LiNbO3 (C2/c), (001) facet, 19.6 Å film; SevenNet-0 (machine-learned potential); surface formation energy: 1.68 J/m2
rock-salt RbF (Fm-3m), (001) facet, 8.4 Å film; DFT-PBEsol; surface formation energy: 0.16 J/m2
HfNbAlC (P-3m1), Sc_{Hf}, 1 in 8; DFT-PBEsol; lattice parameter a: 3.172 Å; length of lattice vector c: 14.09 Å; doped-site bond distance d_avg, averaged over the 3 nearest neighbours: 2.247 Å; relative change in volume per atom: 0.208 %
Li2TiGeO5 (P4/nmm); DFT-PBEsol; computed VBM–CBM gap: 3.59 eV
CoNiSi2 (Pmm2), (110) facet, 8.7 Å film; DFT (LDA); work function: 5.15 eV
MgZnO2 (P-4m2), Cu substituting for Zn, 1 in 8; DFT-PBE; net spin magnetic moment per cell: 0.999 μ_B; largest single-site spin moment (m_max): 0.578 μ_B
In2Ga3AlN6 (P3m1); B3LYP; computed largest gap near E_F: 2.154 eV; computed energy separation between the highest filled and lowest empty states: 2.154 eV
Hg5Se4Te (I-4m2), (100) facet, 4.4 Å film; DFT-PBEsol; average nearest-neighbor distance: 2.602 Å; distance between the top and bottom atomic planes of the slab: 3.115 Å; minimum nearest-neighbour distance: 2.575 Å
Ti2SiGe (C2/m); DFT-PBEsol; lattice parameter a: 8.386 Å; b-axis lattice constant: 3.627 Å; length of lattice vector c: 4.382 Å; mass per unit volume: 5.473 g/cm^3; average nearest-neighbor distance: 2.603 Å; conventional-cell β: 116.6 deg
NaNCO (R3m), (11-20) facet, 5.2 Å film; HSE06@PBE; computed VBM–CBM gap: 5.69 eV
TaWS4 (P-6m2), P_{S} (next to 3 Ta), 1 in 16; DFT-PBEsol; near-Fermi-level density of states (DOS, window half-width ≈ 0.4 eV): 0.345 states/eV per atom
Pb5SeTe4 (I4/mmm), Sb_{Pb} (next to 1 Se and 5 Te), 10% Sb; DFT-r2SCAN (remark: doubtful); computed largest gap near E_F: 0.256 eV
tetragonal LaC2 (I4/mmm); MACE-MPA-0 (machine-learned potential); ΔE_f: -0.26 eV atom⁻¹; vs experiment: formation enthalpy = -0.246 eV/atom (298 K)
BiSbS2I2 (Pmc2_1); PBEsol+D3(BJ); ΔE_f: -0.76 eV atom⁻¹
rutile ZnF2 (P42/mnm), (001) surface, 7.9 Å film; DFT-PBE; surface formation energy: 0.64 J/m2
Mg3Zn2Cd3S8 (Pm); PET-OMAD-S+D3(BJ) (machine-learned potential); average volume per atom: 21.8 Å³ per atom
rock-salt TaC (Fm-3m), (110) facet, 9.4 Å film; optB88-vdW; near-Fermi-level density of states (DOS, window half-width ≈ 0.2 eV): 0.396 states/eV per atom
SrHBr (P4/nmm), (100) facet, 8.4 Å film; PBE+D3; VBM depth below vacuum: 5.60 eV
Mg4CdO5 (Immm), (010) facet, 4.4 Å film; DFT-PBEsol; computed lowest direct bandgap: 2.210 eV
HfNbCrN3 (P3m1), (11-20) facet, 9.5 Å film; DFT-PBE (remark: doubtful); surface formation energy: 2.12 J/m2
PbMnCl2I2 (P2/m); PBE+D3(BJ); average volume per atom: 31.5 Å³ per atom
Be3ZnO4 (Amm2), Cl_{O} (next to 4 Be), 1 in 16; DFT-PBEsol (remark: doubtful: it includes the strain energy of another functional's geometry); substitution energy: 5.23 eV
Zr4AgCu (C2/m), (100) surface, 5.7 Å film; DFT (LDA); near-Fermi-level density of states (DOS, window half-width ≈ 0.2 eV): 1.945 states/eV per atom
HgZn4Te5 (I-4), Cd_{Hg}, 1 in 4; HSE06@PBE; computed largest gap near E_F: 1.830 eV; computed energy separation between the highest filled and lowest empty states: 1.830 eV